First-principles data

compound, case, method, remark, relaxed vacancy–O nearest-neighbor distance [Å], relaxed vacancy–Hf nearest-neighbor distance [Å], equilibrium distance from the moved O to the nearest Si [Å], equilibrium distance from the moved O to the nearest Mo [Å]
polar o-phase (Pca21) HfO2 (001) layer between two grounded Si-terminated MoSi2 (001) contacts, "8 cation planes thick, tetragonal MoSi2 strained to fit the film, abrupt single-domain model, polarization counted from cubic fluorite, polarized from bottom to top, with one O moved from the film's outermost layer into the electrode at the top interface, one per 52 Å², neutral cell", r²SCAN+rVV10, not checked against measurements, 1.89, 1.84, 1.80, 2.10